the reaction CH2N* → HCN* + H* on Ru(10-11) by rev-vdW-DF2 (remark: not checked against measurements) => reaction energy with each species adsorbed separately -0.27 eV
reaction Si(CH3)3(N(CH3)2)* → Si(CH3)2(N(CH3)2)* + CH3* on Mo(110) by optB88-vdW//rev-vdW-DF2 (remark: not checked against measurements) => reaction energy with each species adsorbed separately -1.23 eV
the reaction Rh(cod)(Cp)* → Rh(Cp)* + cod* on Rh(211), cod: 1,5-cyclooctadiene by RPBE//rev-vdW-DF2 (remark: this method puts whole depositions too far uphill) => reaction energy with each species adsorbed separately -2.24 eV
H2_ads + Br_ads -> HBr_ads + H_ads on t-WSi2(112) (Si-terminated) by RPBE//rev-vdW-DF2 (remark: not checked against measurements) => reaction energy with each species adsorbed separately 0.82 eV
organosilicate glass (SiCOH) with one methyl group to each Si (modelled as Si22C22O33H66), reaction Si-CH3 + H2 → Si-H + CH4 of one molecule with one Si-CH3 bond, lowest found in a search over such bonds by r2SCAN+rVV10 (remark: this method missed its lab check on reaction energies; the glass is a bond-switching model) => reaction energy ΔE (from the isolated molecule and bare glass, byproduct released as gas, negative if favorable) -0.13 eV
splitting of RuCl2(CO)* into RuCl2* and CO* on the RuAl(100) surface with aluminum as the outermost layer by RPBE//rev-vdW-DF2 (remark: this method puts whole depositions too far uphill) => reaction energy with each species adsorbed separately 1.31 eV
reaction Ni(Cp)* → Ni(cyclo[CCHCHCHCH])* + H* on Ni(111) by rev-vdW-DF2 (remark: this method puts whole depositions too far uphill) => reaction energy with each species adsorbed separately 0.02 eV
reaction Ir(CH2CHCH2)3* + O* → Ir(CH2CHCH2)2(CH2CHCH)* + OH* on the Ir(111) surface by optB88-vdW//rev-vdW-DF2 (remark: this method puts whole depositions too far uphill) => reaction energy with each species adsorbed separately -2.32 eV